Formula & Space group & Case & lab value & Functional & Remark & Result \\
\hline
WMoC$_{2}$(11$\bar{2}$0) surface & P$\bar{6}$m2 & 5.8-Å-thick slab & - & BLYP & - & D(E) averaged from about 0.2 eV below to about 0.2 eV above E$_{F}$ 0.587 states/eV per atom \\
Al$_{4}$As$_{3}$Sb(11$\bar{2}$0) surface & R3m & 10.4-Å-thick slab & - & DFT-HSE06 & - & ionisation energy 5.46 eV \\
GeSn$_{2}$N$_{4}$(010) surface & P2$_{1}$/m & 6.6-Å-thick slab & - & vdW-DF-cx & - & EA 5.29 eV \\
GeSi$_{4}$C(010) surface & Cm & 3.6-Å-thick slab & - & DFT (LDA) & - & EA 4.44 eV \\
In$_{2}$NP & - & (100)-oriented film, ≈8-Å-thick layer, indices in the ordered crystal's lattice basis & - & PBE+D3(BJ) & - & ionisation energy 5.24 eV \\
SnSi$_{3}$O$_{8}$ & Immm & - & - & DFT-PBEsol & - & ΔE$_{f}$ -2.38 eV per atom \\
MgSiO3 & C2/m & - & MgSiO3 (enstatite, Pbca): formation enthalpy -1545 kJ/mol (298 K) & SevenNet-l3i5 (machine-learned potential) & - & ΔE$_{f}$ -2.57 eV per atom \\
TiCd & P4/nmm & - & - & PW91 & - & D(E) averaged from about 0.2 eV below to about 0.2 eV above E$_{F}$ 0.620 states/eV per atom; mean Fermi velocity ⟨v$_{F}$⟩ 3.576 10⁵ m/s \\
CoCuAl$_{2}$ & P4/mmm & - & - & DFT-PBEsol & - & bulk elastic modulus 158 GPa \\
BiSbSe$_{2}$Te & R3m & 2D form, thickness 1 layer & - & SevenNet-0+D3(BJ) (machine-learned potential) & - & cleavage energy E$_{cl}$ 0.47 J/m² \\
SrGaSiH(11$\bar{2}$0) surface & P3m1 & 6.3-Å-thick slab & - & DFT-r2SCAN & - & EA 3.87 eV \\
TaW(100) surface & Cmmm & 9.7-Å-thick slab & - & vdW-DF & doubtful: it includes the strain energy of another functional's geometry & surface energy per unit area 3.45 J/m² \\